DFT results

formula, symmetry, system, method, remark, result
TmPd2Si2, I4/mmm, "(001) face, terminated by a half-occupied layer of Si, with 2 Pd beneath", r2SCAN, -, vacuum work function 4.7 eV
sphalerite (zinc monosulfide), -, "Ge-for-S substitution (Ge_S), in the growth that favours it most", r2SCAN with HSE06 band edges, -, charge-state +4 formation energy (EF at the VB maximum) 0.04 eV; charge-state +3 formation energy (EF at the VB maximum) 0.53 eV; charge-state +1 formation energy (EF at the VB maximum) 1.38 eV; charge-state 0 formation energy (EF at the VB maximum) 2.63 eV; charge-state -1 formation energy (EF at the VB maximum) 4.55 eV; charge-state -2 formation energy (EF at the VB maximum) 7.26 eV
hafnium zirconate, Pc, "Si–Al defect pair (Si_Hf–Al_Zr), an ordered alloy", HSE06, some electrons of Al_Zr–Si_Hf(-2) may be the host's own, spin magnetic moment in the -2 charge state 1 μB
Na2Ba2UO2S4, P-1, "N on S's site, site 2i at 0.1 0.2 0.62", r2SCAN with HSE06 band edges, -, number of unpaired electrons in the +1 charge state 2; number of unpaired electrons in the 0 charge state 1; number of unpaired electrons in the -1 charge state 0.00
zinc diazide, P21/c, "N vacancy (V_N), site 4e at 0.41 0.57 0.82", r2SCAN+rVV10 with HSE06 band edges, -, "zero-phonon transition energy for hole capture by the q = 0 defect 3.29 eV; relaxation energy E_rel (hole capture, initial charge 0) 1.77 eV; mean phonon energy ħω for hole capture at q = 0 88 meV; crossing-point barrier for nonradiative multiphonon hole capture by the center in charge state 0 0.32 eV; PL peak position for radiative hole capture by the 0 charge state 1.52 eV; PL FWHM (300 K, hole capture, initial charge 0) 0.96 eV"
K6Na3GaSb4, P63/mmc, "Ga-on-Na antisite (Ga_Na), in the growth that favours it most", r2SCAN+rVV10 with HSE06 band edges, further charges may be stable, defect formation energy at mid-gap 0.91 eV
barium hexafluoroantimonate, P-1, -, r2SCAN+rVV10, -, shortest Sb–F bond length 1.85 Å; shortest Ba–F bond length 2.76 Å
calcium pyrovanadate, C2/m, Dy-for-Ca substitution (Dy_Ca), r2SCAN with HSE06 band edges, further charges may be stable, "N_unpaired (excluding 4f, q = +1) 0.00; N_unpaired (excluding 4f, q = 0) 1"